Calculated properties

| compound | system | method | remark | result |
|---|---|---|---|---|
| bare Co(0001) | surface Co atom (bonded to 9 Co, and to N of the adsorbate; 0.2 Å above the adsorbate-free surface's top heavy atom) beside the adsorbed product of the step aniline → NHPh* + H* (aniline dissociates at a bond to H), coverage 1.19 per nm² | r2SCAN ΔSCF on r2SCAN+rVV10 geometries | its lab check passed, but had no case like this; the product may have lower forms; about the mean of a spin-split line | XPS chemical shift of Co 2p3/2 from the substrate component 0.02 eV; initial-state contribution to the Co 2p3/2 core-level shift relative to the substrate peak -0.02 eV; final-state contribution to the Co 2p3/2 core-level shift relative to the substrate peak 0.04 eV |
| clean Si-Co-Si trilayer-terminated CoSi$_{2}$(111) | surface Co atom (bonded to 7 Si, and to I of the adsorbate; 0.4 Å below the adsorbate-free surface's top heavy atom) beside intact adsorbed SiH2I2, at a coverage of 0.91/nm² | PBEsol ΔSCF on r2SCAN+rVV10 geometries | its lab check passed, but had no case like this; at best metastable, as a reacted form is lower | XPS chemical shift of Co 2p3/2 from the substrate component -0.32 eV |